Compound & System & Functional & Remark & Result \\
\hline
gaseous CHClI & name: chloroiodomethyl radical & binary-encounter-Bethe (BEB) theory on G0W0 levels//ωB97X-D3(BJ) & not checked against measurements & electron-impact TICS at 10 eV 0.178 Å²; electron-impact TICS at 12 eV 0.945 Å²; electron-impact TICS at 15 eV 2.63 Å²; electron-impact TICS at 20 eV 5.34 Å²; electron-impact TICS at 30 eV 8.76 Å²; electron-impact TICS at 50 eV 11.1 Å² \\
gaseous AlCl(AsH3) & name: (arsine)chloroaluminium & binary-encounter-Bethe (BEB) theory on G0W0 levels//ωB97X-D3(BJ) & not checked against measurements & electron-impact TICS at 10 eV 0.447 Å²; electron-impact TICS at 12 eV 1.35 Å²; electron-impact TICS at 15 eV 3.58 Å²; electron-impact TICS at 20 eV 6.99 Å²; electron-impact TICS at 30 eV 10.8 Å²; electron-impact TICS at 50 eV 13.0 Å² \\
gaseous CH3CO & name: acetyl radical & binary-encounter-Bethe (BEB) theory on G0W0 levels//ωB97X-D3(BJ) & not checked against measurements & electron-impact TICS at 10 eV 0.100 Å²; electron-impact TICS at 12 eV 0.239 Å²; electron-impact TICS at 15 eV 0.518 Å²; electron-impact TICS at 20 eV 1.67 Å²; electron-impact TICS at 30 eV 3.69 Å²; electron-impact TICS at 50 eV 5.57 Å² \\
gaseous Ru(allyl)Br(CO)2 & name: (allyl)bromodicarbonylruthenium & binary-encounter-Bethe (BEB) theory on G0W0 levels//ωB97X-D3(BJ) & not checked against measurements & electron-impact TICS at 10 eV 0.583 Å²; electron-impact TICS at 12 eV 2.10 Å²; electron-impact TICS at 15 eV 4.79 Å²; electron-impact TICS at 20 eV 9.67 Å²; electron-impact TICS at 30 eV 17.0 Å²; electron-impact TICS at 50 eV 22.9 Å² \\
gaseous BiBr & name: bismuth monobromide & binary-encounter-Bethe (BEB) theory on G0W0 levels//ωB97X-D3(BJ) & not checked against measurements & electron-impact TICS at 10 eV 0.564 Å²; electron-impact TICS at 12 eV 1.66 Å²; electron-impact TICS at 15 eV 3.69 Å²; electron-impact TICS at 20 eV 6.12 Å²; electron-impact TICS at 30 eV 8.76 Å²; electron-impact TICS at 50 eV 9.98 Å² \\
gaseous ZnCl(NH2) & name: amidochlorozinc & binary-encounter-Bethe (BEB) theory on G0W0 levels//ωB97X-D3(BJ) & not checked against measurements & electron-impact TICS at 10 eV 0.0112 Å²; electron-impact TICS at 12 eV 0.292 Å²; electron-impact TICS at 15 eV 1.40 Å²; electron-impact TICS at 20 eV 3.29 Å²; electron-impact TICS at 30 eV 5.98 Å²; electron-impact TICS at 50 eV 8.33 Å² \\
gaseous GeHF & name: fluorogermylene & binary-encounter-Bethe (BEB) theory on G0W0 levels//ωB97X-D3(BJ) & not checked against measurements & electron-impact TICS at 10 eV 0.00221 Å²; electron-impact TICS at 12 eV 0.338 Å²; electron-impact TICS at 15 eV 0.849 Å²; electron-impact TICS at 20 eV 1.96 Å²; electron-impact TICS at 30 eV 3.50 Å²; electron-impact TICS at 50 eV 4.70 Å² \\
gaseous MoCl5(AsH3) & name: (arsine)pentachloromolybdenum & binary-encounter-Bethe (BEB) theory on G0W0 levels//ωB97X-D3(BJ) & not checked against measurements & electron-impact TICS at 10 eV 0.0533 Å²; electron-impact TICS at 12 eV 1.01 Å²; electron-impact TICS at 15 eV 4.76 Å²; electron-impact TICS at 20 eV 11.9 Å²; electron-impact TICS at 30 eV 20.8 Å²; electron-impact TICS at 50 eV 27.2 Å² \\
gaseous SiF2(NiPr2) & name: (diisopropylamido)difluorosilicon & binary-encounter-Bethe (BEB) theory on G0W0 levels//ωB97X-D3(BJ) & not checked against measurements & electron-impact TICS at 10 eV 0.231 Å²; electron-impact TICS at 12 eV 0.671 Å²; electron-impact TICS at 15 eV 2.38 Å²; electron-impact TICS at 20 eV 7.33 Å²; electron-impact TICS at 30 eV 15.2 Å²; electron-impact TICS at 50 eV 22.1 Å² \\
gaseous MoO2H & name: hydridodioxomolybdenum & binary-encounter-Bethe (BEB) theory on G0W0 levels//ωB97X-D3(BJ) & not checked against measurements & electron-impact TICS at 10 eV 0.0457 Å²; electron-impact TICS at 12 eV 0.196 Å²; electron-impact TICS at 15 eV 1.06 Å²; electron-impact TICS at 20 eV 2.96 Å²; electron-impact TICS at 30 eV 5.43 Å²; electron-impact TICS at 50 eV 7.56 Å² \\
gaseous ZnEt(OMe) & name: ethyl(methoxo)zinc & binary-encounter-Bethe (BEB) theory on Hartree-Fock orbitals with an ωB97M-V threshold & not checked against measurements & electron-impact TICS at 10 eV 0.0623 Å² \\
gaseous InCl(NEtMe) & name: chloro(ethylmethylamido)indium & binary-encounter-Bethe (BEB) theory on G0W0 levels//ωB97X-D3(BJ) & not checked against measurements & electron-impact TICS at 10 eV 0.345 Å²; electron-impact TICS at 12 eV 1.56 Å²; electron-impact TICS at 15 eV 3.91 Å²; electron-impact TICS at 20 eV 8.16 Å²; electron-impact TICS at 30 eV 14.1 Å²; electron-impact TICS at 50 eV 18.9 Å² \\
gaseous CFBrI & name: bromofluoroiodomethyl radical & binary-encounter-Bethe (BEB) theory on G0W0 levels//ωB97X-D3(BJ) & not checked against measurements & electron-impact TICS at 10 eV 0.102 Å²; electron-impact TICS at 12 eV 0.810 Å²; electron-impact TICS at 15 eV 2.66 Å²; electron-impact TICS at 20 eV 5.38 Å²; electron-impact TICS at 30 eV 8.99 Å²; electron-impact TICS at 50 eV 11.6 Å² \\
gaseous CoS & name: cobalt monosulfide & binary-encounter-Bethe (BEB) theory on G0W0 levels//ωB97X-D3(BJ) & not checked against measurements & electron-impact TICS at 10 eV 0.380 Å²; electron-impact TICS at 12 eV 1.21 Å²; electron-impact TICS at 15 eV 2.49 Å²; electron-impact TICS at 20 eV 4.12 Å²; electron-impact TICS at 30 eV 6.27 Å²; electron-impact TICS at 50 eV 7.88 Å² \\
gaseous Zn(allyl)Me & name: (allyl)(methyl)zinc & binary-encounter-Bethe (BEB) theory on G0W0 levels//ωB97X-D3(BJ) & not checked against measurements & electron-impact TICS at 10 eV 0.298 Å²; electron-impact TICS at 12 eV 0.879 Å²; electron-impact TICS at 15 eV 2.49 Å²; electron-impact TICS at 20 eV 5.60 Å²; electron-impact TICS at 30 eV 10.1 Å²; electron-impact TICS at 50 eV 13.8 Å² \\
gaseous ScH(vinyl)2 & name: hydridodivinylscandium & binary-encounter-Bethe (BEB) theory on G0W0 levels//ωB97X-D3(BJ) & not checked against measurements & electron-impact TICS at 10 eV 0.184 Å²; electron-impact TICS at 12 eV 1.42 Å²; electron-impact TICS at 15 eV 3.48 Å²; electron-impact TICS at 20 eV 6.83 Å²; electron-impact TICS at 30 eV 11.3 Å²; electron-impact TICS at 50 eV 14.6 Å² \\
gaseous Sb(OH) & name: hydroxoantimony & binary-encounter-Bethe (BEB) theory on G0W0 levels//ωB97X-D3(BJ) & not checked against measurements & electron-impact TICS at 10 eV 0.484 Å²; electron-impact TICS at 12 eV 1.06 Å²; electron-impact TICS at 15 eV 2.11 Å²; electron-impact TICS at 20 eV 3.65 Å²; electron-impact TICS at 30 eV 5.54 Å²; electron-impact TICS at 50 eV 6.77 Å² \\
gaseous CoCl & name: cobalt monochloride & binary-encounter-Bethe (BEB) theory on G0W0 levels//ωB97X-D3(BJ) & not checked against measurements & electron-impact TICS at 10 eV 0.130 Å²; electron-impact TICS at 12 eV 0.616 Å²; electron-impact TICS at 15 eV 1.67 Å²; electron-impact TICS at 20 eV 3.13 Å²; electron-impact TICS at 30 eV 5.09 Å²; electron-impact TICS at 50 eV 6.88 Å² \\
gaseous Ru(CO)4(N2) & name: tetracarbonyl(dinitrogen)ruthenium & binary-encounter-Bethe (BEB) theory on G0W0 levels//ωB97X-D3(BJ) & not checked against measurements & electron-impact TICS at 10 eV 0.516 Å²; electron-impact TICS at 12 eV 1.40 Å²; electron-impact TICS at 15 eV 2.61 Å²; electron-impact TICS at 20 eV 6.08 Å²; electron-impact TICS at 30 eV 12.4 Å²; electron-impact TICS at 50 eV 18.3 Å² \\
gaseous SbH2(NiPr2) & name: (diisopropylamido)dihydridoantimony & binary-encounter-Bethe (BEB) theory on G0W0 levels//ωB97X-D3(BJ) & not checked against measurements & electron-impact TICS at 10 eV 0.534 Å²; electron-impact TICS at 12 eV 1.43 Å²; electron-impact TICS at 15 eV 4.35 Å²; electron-impact TICS at 20 eV 10.4 Å²; electron-impact TICS at 30 eV 18.7 Å²; electron-impact TICS at 50 eV 25.0 Å² \\
gaseous TeCl3 & name: tellurium trichloride & binary-encounter-Bethe (BEB) theory on G0W0 levels//ωB97X-D3(BJ) & not checked against measurements & electron-impact TICS at 10 eV 0.0604 Å²; electron-impact TICS at 12 eV 0.522 Å²; electron-impact TICS at 15 eV 2.76 Å²; electron-impact TICS at 20 eV 6.69 Å²; electron-impact TICS at 30 eV 11.6 Å²; electron-impact TICS at 50 eV 15.1 Å² \\
gaseous TaOCl & name: chlorooxotantalum & binary-encounter-Bethe (BEB) theory on G0W0 levels//ωB97X-D3(BJ) & not checked against measurements; a ground state's spin is unsure; spin-contaminated; lacks the spin-orbit correction & electron-impact TICS at 10 eV 0.455 Å²; electron-impact TICS at 12 eV 0.926 Å²; electron-impact TICS at 15 eV 2.31 Å²; electron-impact TICS at 20 eV 4.69 Å²; electron-impact TICS at 30 eV 7.55 Å²; electron-impact TICS at 50 eV 9.68 Å² \\
gaseous TeF2 & name: tellurium difluoride & binary-encounter-Bethe (BEB) theory on G0W0 levels//ωB97X-D3(BJ) & not checked against measurements & electron-impact TICS at 10 eV 0.170 Å²; electron-impact TICS at 12 eV 0.554 Å²; electron-impact TICS at 15 eV 1.07 Å²; electron-impact TICS at 20 eV 2.36 Å²; electron-impact TICS at 30 eV 4.38 Å²; electron-impact TICS at 50 eV 6.17 Å² \\
gaseous MnEt(CO)4 & name: tetracarbonyl(ethyl)manganese & binary-encounter-Bethe (BEB) theory on G0W0 levels//ωB97X-D3(BJ) & not checked against measurements & electron-impact TICS at 10 eV 0.509 Å²; electron-impact TICS at 12 eV 1.22 Å²; electron-impact TICS at 15 eV 2.45 Å²; electron-impact TICS at 20 eV 6.42 Å²; electron-impact TICS at 30 eV 13.3 Å²; electron-impact TICS at 50 eV 19.7 Å² \\
gaseous NbMe5 & name: pentamethylniobium & binary-encounter-Bethe (BEB) theory on G0W0 levels//ωB97X-D3(BJ) & not checked against measurements & electron-impact TICS at 10 eV 0.252 Å²; electron-impact TICS at 12 eV 1.49 Å²; electron-impact TICS at 15 eV 4.32 Å²; electron-impact TICS at 20 eV 9.90 Å²; electron-impact TICS at 30 eV 17.2 Å²; electron-impact TICS at 50 eV 22.5 Å² \\
gaseous Pt(MeCp)HMe2 & name: hydridodimethyl(methylcyclopentadienyl)platinum & binary-encounter-Bethe (BEB) theory on Hartree-Fock orbitals with an ωB97M-V threshold & not checked against measurements & electron-impact TICS at 10 eV 0.847 Å²; electron-impact TICS at 12 eV 1.77 Å²; electron-impact TICS at 15 eV 4.00 Å²; electron-impact TICS at 20 eV 9.38 Å²; electron-impact TICS at 30 eV 17.4 Å²; electron-impact TICS at 50 eV 24.0 Å² \\
gaseous GaBr & name: gallium monobromide & binary-encounter-Bethe (BEB) theory on G0W0 levels//ωB97X-D3(BJ) & not checked against measurements & electron-impact TICS at 10 eV 0.0861 Å²; electron-impact TICS at 12 eV 0.934 Å²; electron-impact TICS at 15 eV 2.43 Å²; electron-impact TICS at 20 eV 4.46 Å²; electron-impact TICS at 30 eV 6.62 Å²; electron-impact TICS at 50 eV 7.95 Å² \\
gaseous InCl(NH2)2 & name: diamidochloroindium & binary-encounter-Bethe (BEB) theory on G0W0 levels//ωB97X-D3(BJ) & not checked against measurements & electron-impact TICS at 10 eV 0.0337 Å²; electron-impact TICS at 12 eV 0.615 Å²; electron-impact TICS at 15 eV 2.33 Å²; electron-impact TICS at 20 eV 5.19 Å²; electron-impact TICS at 30 eV 9.09 Å²; electron-impact TICS at 50 eV 12.5 Å² \\
gaseous CrS2 & name: chromium disulfide & binary-encounter-Bethe (BEB) theory on G0W0 levels//ωB97X-D3(BJ) & not checked against measurements; spin-contaminated & electron-impact TICS at 10 eV 0.179 Å²; electron-impact TICS at 12 eV 1.31 Å²; electron-impact TICS at 15 eV 3.44 Å²; electron-impact TICS at 20 eV 6.11 Å²; electron-impact TICS at 30 eV 9.48 Å²; electron-impact TICS at 50 eV 11.7 Å² \\
gaseous As(iPr)3 & name: triisopropylarsine & binary-encounter-Bethe (BEB) theory on G0W0 levels//ωB97X-D3(BJ) & not checked against measurements & electron-impact TICS at 10 eV 0.570 Å²; electron-impact TICS at 12 eV 1.67 Å²; electron-impact TICS at 15 eV 5.07 Å²; electron-impact TICS at 20 eV 12.4 Å²; electron-impact TICS at 30 eV 22.8 Å²; electron-impact TICS at 50 eV 30.7 Å² \\
gaseous GeMe(CF3) & name: methyl(trifluoromethyl)germanium & binary-encounter-Bethe (BEB) theory on G0W0 levels//ωB97X-D3(BJ) & not checked against measurements & electron-impact TICS at 10 eV 0.0797 Å²; electron-impact TICS at 12 eV 0.477 Å²; electron-impact TICS at 15 eV 1.20 Å²; electron-impact TICS at 20 eV 3.21 Å²; electron-impact TICS at 30 eV 6.75 Å²; electron-impact TICS at 50 eV 10.1 Å² \\